DFT results

Ti12SnPb3 (Imm2) was studied in HSE06 (remark: doubtful: it includes the strain energy of another functional's geometry), where its formation energy referenced to the Cmcm phases of Ti₃Sn and Ti₃Pb equals 0.001 meV per atom.
Au at the Co position in CaCoSb₂ (P4/nmm) (substituted fraction x = 1/8) was studied in TASK (remark: doubtful), where its mean density of states in a window of roughly ±0.4 eV centred on E_F equals 0.521 states/eV per atom and its total magnetization of the cell equals 8.439 μ_B.
ZrNbFe₂AsP (Pmn2₁) was studied in r2SCAN, where its average volume per atom equals 13.8 Å³ per atom.
Within LDA, Rh substituting for Co in CoSn2 (I4/mcm) (1 in 8) is found to have a mean density of states in a window of roughly ±0.4 eV centred on E_F of 0.548 states/eV per atom.
A neutral Mg vacancy (next to 12 Mg) in Mg7In (Fm-3m) (64-atom cell) was studied in r2SCAN+D3(BJ)-ATM, where its mean density of states in a window of roughly ±0.4 eV centred on E_F equals 0.388 states/eV per atom.
Within HSE06, a (010)-oriented surface of InGaNAs (Cm) (t_film = 7.4 Å) is found to have a theoretical E_g of 0.56 eV.
P at the Te position (site 2 of 2) in Y₄SiSbTe₂ (P2/m) (8.33% P doping) was studied in r2SCAN, where its mean density of states in a window of roughly ±0.4 eV centred on E_F equals 0.244 states/eV per atom.
Within HSE06, a (100)-oriented surface of YbFe₄Ge₂ (P4₂/mnm) (t_film = 3.5 Å) is found to have a theoretical E_g of 0.00 eV.
Within r2SCAN, a neutral H vacancy (11-fold site) in Ac2SH4 (R-3m) (49-atom cell) is found to have a total magnetization of the cell of 1 μ_B and a maximum local spin moment of 0.037 μ_B.
The (100) surface of Ti3Co (Imm2) (4.3 Å film) was studied in PBEsol, where its magnetization M equals 0.10 μB/atom.
Within rev-vdW-DF2, a (100)-oriented surface of YCo₂Si₂ (I4/mmm) (t_film = 11.5 Å) is found to have a WF of 4.45 eV.
Within PBEsol, Pt at the Pd position (site 2 of 4) in MnFePd₂Ni₄ (Pm) (25% Pt doping) is found to have a mean density of states in a window of roughly ±0.4 eV centred on E_F of 0.831 states/eV per atom, a DOS spin polarization near E_F of -21.50 %, a total magnetization of the cell of 19.28 μ_B and a maximum local spin moment of 3.549 μ_B.
Within r2SCAN, neutral Cu on the Pd site (site 2 of 4) in Pd₉CuIn₂ (P4/mmm) (24-atom simulation cell) is found to have an avg. 1NN radial relaxation around the defect (+ outward, − inward) of -0.020 Å and a largest displacement of a host atom of 0.091 Å.
Within PBEsol, Rb₂Cu₂HfTe₄ (C2/m) is found to have a mean density of states in a window of roughly ±0.4 eV centred on E_F of 0.145 states/eV per atom, a shear modulus (VRH average) of 18.91 GPa, a Hill-averaged Young's modulus of 47.68 GPa and a Poisson's ratio (Voigt–Reuss–Hill average) of 0.261.
Within r2SCAN, neutral Zr on the Cu site in Zr₂CuP (Amm2) (28-atom simulation cell) is found to have a largest displacement of a host atom of 0.163 Å.
Within PET-OMat-S (machine-learned potential), Sb at the Si position in Ta₂Co₃Si (P6₃/mmc) (substituted fraction x = 1/6) is found to have a substitution energy of 2.11 eV.